HSE06 hybrid DFT gives Y4Ni3Pt [P4/mmm] a N(E) within ~0.2 eV of EF of 0.407 states/eV per atom.